Calculated properties

Calculations on the Zn_Ga–Sc_Ga complex in wurtzite GaN (charge -1, atom: N with 2 Ga at 1.90 Å, 1 Zn at 2.02 Å and 1 Sc at 2.03 Å, 2.0 Å from the defect) with PBEsol ΔSCF on r2SCAN geometries (remark: such values missed their lab check) yield a N 1s XPS chemical shift relative to the defect-free host of -1.18 eV. Calculations on a surface Zr atom (bonded to 6 O, and to C of the adsorbate; 1.8 Å below the adsorbate-free surface's top heavy atom) beside reacted CF2 (split into CHFO (with OH from the slab, on Zr) and F (on Zr)) on hydroxylated monoclinic ZrO2(-111), with 4.5 bridging OH per nm² (coverage 0.75 per nm²) with r2SCAN ΔSCF on r2SCAN+rVV10 geometries (remark: its lab check passed, but had no case like this; other products may be lower; less sure for a transition metal in a compound) yield a Zr 3d5/2 relative binding energy (substrate line set to zero) of -0.02 eV, an initial-state contribution to the Zr 3d5/2 core-level shift relative to the substrate peak of -0.10 eV and a Zr 3d5/2 final-state shift vs. the substrate line of 0.08 eV. Calculations on Au_Sn in rutile SnO₂ (P4₂/mnm) (global-minimum configuration found for each charge state) with HSE06 hybrid DFT (remark: the spin is unsure; not checked against measurements) yield a trace of the relaxation volume tensor for q = -1, EF at the VBM of 5.3 Å³ and a V_rel (q = -1, EF = CBM) of -3.5 Å³. With HSE06 at r2SCAN's lattice, we obtain for the Te_As–C_As complex in zincblende GaAs (F4̄3m) (charge 0, Cs symmetry, local vibrational mode: the highest of 3, mainly a stretch of Ga-C) a harmonic mode frequency ω (64-site supercell, Brillouin zone sampled at one point) of 592 cm^-1. Calculations on InGaZnO4 (R3m) with Mn on 11.1% of the Zn sites (1.4×10²¹ cm⁻³) (crystal with Ga and Zn in separate layers, periodic array of neutral dopants, at the undoped r2SCAN lattice, no spin-orbit coupling) with TASK on r2SCAN geometries (remark: not checked against measurements; the valence band edge is ill-defined) yield a calculated Ē_IB,maj − E_VBM of the lowest in-gap impurity band of 0.27 eV, a calculated bottom of the lowest-lying majority-spin impurity band within the bandgap, relative to the VBM of 0.24 eV, a calculated upper edge of the lowest majority-spin in-gap impurity band above the VBM of 0.30 eV, an electron occupancy of the lowest spin-up (majority) impurity band in the gap of 100 %, a share on Mn of the lowest majority-spin impurity band in the gap of 68 % and a share on Mn's neighbours of the lowest majority-spin impurity band in the gap of 17 %. With ωB97X-D3(BJ), we obtain for the homogeneous gas reaction in which SiH₂I₂ and AlI₃ swap ligands to yield SiHI₃ and AlHI₂ an interatomic distance R(Al-H) of the newly created bond in the second product of 1.57 angstrom, an Al-H Mayer BO (bond formed, product 2) of 0.96 and a Hirshfeld charge on Al in the second product of 0.41 e. With r2SCAN on HSE06 geometries, we obtain for the Liᵢ–Sr_Hf complex in monoclinic HfO₂ (charge 0, spin 1/2, about C1 symmetry, nucleus: Hf with 7 O at 2.02 to 2.21 Å, 2.2 Å from the atom with the most spin) (remark: this charge is never the stable one; the isotropic part lacks core polarization) a Hf-177 isotropic HFCC of -9.71 MHz and a dipolar ¹⁷⁷Hf hyperfine coupling constant T (A∥ = a_iso + 2T) of -0.36 MHz. Calculations on the product complex of the gas-phase protolysis Pt(CH3)3Cp + CH3OH → Pt(CH3O)(CH3)3 + CpH (2S+1 = 1) with PW6B95-D3(BJ)//ωB97X-D3(BJ) (remark: not checked against measurements) yield a H_rel (298 K, separated reactants as zero) of 75.1 kJ mol⁻¹. With r2SCAN meta-GGA, we obtain for an H atom (neighbours Ga at 1.55 Å (which has 3 O); nearest O at 2.48 and 2.49 Å) at an O vacancy with one H 3.9 Å away (charge 0; as H on metal; the missing O was bonded to 2 Ga and 1 Zn; the metals nearest to the vacant site are Zn at 1.4 Å, Ga at 1.9 Å, Ga at 2.3 Å, Zn at 3.1 Å and Zn at 3.7 Å) in amorphous mixed oxide of indium, gallium and zinc in the atomic proportions 1:3:2 (remark: not checked against measurements; a learned potential made the glass; this form is never the stable one in HSE06) a ¹H Fermi contact hyperfine coupling of 1.3 MHz, a ¹H hyperfine coupling tensor principal component (smallest in magnitude) of 0.5 MHz, an intermediate-magnitude principal value of the ¹H hyperfine tensor of 0.6 MHz and a principal value of A(¹H) with the largest magnitude of 3.0 MHz. Calculations on an O vacancy near the Al₂O₃/In-terminated InP(001) interface (2.5 Å into the amorphous Al2O3 from interface 1, the upper cation-terminated (001) face of InP against Al2O3, at a site bonded to 3 Al) with r2SCAN meta-GGA (remark: one site in one model; shallow levels aren't counted; includes a wider rearrangement of the stack; a lower structure may be missing) yield a charge state stable throughout the band gap of InP of 2 e. Calculations on V_OH defect (one H inside an O vacancy) in a-In-Si-Zn-O with In:Si:Zn = 3:1:2 (charge: 0, H–In bonds: 1.99 Å, 2.00 Å, 2.08 Å, H to nearest O: 2.58 Å) with r2SCAN meta-GGA (remark: a learned potential made the glass) yield a QTAIM charge of H of -0.48 e. Calculations on a pair of neutral Cr and Y atoms in vacuum (lowest state found, impact parameter b = 0, vs. Ecm) with scalar-relativistic CCSD(T) (remark: not checked against measurements) yield a turning-point distance for a collision energy of 1 eV of 1.861 angstrom, a turning-point distance for a collision energy of 30 eV of 1.271 angstrom, a turning-point distance for a collision energy of 100 eV of 1.022 angstrom, a turning-point distance for a collision energy of 300 eV of 0.804 angstrom, a turning-point distance for a collision energy of 1000 eV of 0.578 angstrom and a turning-point distance for a collision energy of 3000 eV of 0.3988 angstrom.